[ωB97M(2) with measured sublimation enthalpies and rev-vdW-DF2's formation energy of the solid] reaction ScCp3(g) + 9/2 SiH2I2(g) → ScSi(s) + 7/2 SiI2(g) + 15/2 C2H2(g) + 9/2 H2(g) + 2 I(g) (remark: the same calculation in ωB97M-V missed its lab check): reaction enthalpy at 298 K = 24.27 eV
[ωB97M-V with measured sublimation enthalpies] reaction Rh(Me-amd)(CO)2(g) + 2 H2O(g) → Rh(s) + CH3NC(CH3)NCH2(g) + 2 CO2(g) + 5/2 H2(g), Me-amd: N,N'-dimethylacetamidinate (remark: this method missed its lab check): reaction enthalpy at 298 K = 0.33 eV